| Crystal | Space group | Case | Functional | Remark | Result |
|---|---|---|---|---|---|
| CsNaPbF6 | #149 | Pb-site In (InPb), doped with 25% indium | DFT-LDA | - | calculated largest spacing between adjacent energy levels near the Fermi level 3.560 eV; calculated HOMO-LUMO gap 0.000 eV |
| BaIrSnGe | P4/nmm | (100) surface, 4.2 Å film | DFT (PBEsol) | doubtful | N(E) within ~0.2 eV of EF 0.480 states/eV per atom |
| CsPbBr3 | #167 | Pb-site Ga (GaPb), sublattice concentration 1/6 | DSH | doubtful | calculated largest spacing between adjacent energy levels near the Fermi level 1.009 eV; total spin moment ms of the cell 0.500 μB; maximum local spin moment 0.200 μB |
| ScHfPtPd | F-43m | neutral Hf vacancy, 32-atom cell, from the pure elements | hybrid DFT (HSE06) | doubtful: it includes the strain energy of another functional's geometry | E_f 0.6 eV |
| Ag13In2 | #2 | (110) surface, 7.8 Å thick film | DFT (PBEsol) | - | work function 4.3 eV |
| Mg4RhCu3 | P4/mmm | neutral Rh-on-Cu antisite (site 1 of 3), 32-atom cell, from the pure elements | vdW-DF2 | doubtful: it includes the strain energy of another functional's geometry | E_f -1.1 eV |
| CdZn2Se3 | #119 | neutral native Cd interstitial (Cd_i), 30-atom supercell, referenced to the pure elements | DFT-LDA | doubtful: it includes the strain energy of another functional's geometry | E_f 2.1 eV |
| Sc2InN3 | #129 | (100) surface, 8.0 Å thick film | hybrid DFT (HSE06) | - | CBM depth below vacuum 3.4 eV |